Calculated properties

Task: estimate the PBE result for VW in Pm-3m, No. 221.
Answer: theoretical density 13.35 g/cm3, mean distance to the closest neighbouring atom 2.667 Å, unit-cell parameter a 3.080 Å and shortest distance between tungsten and a neighbouring atom 2.667 Å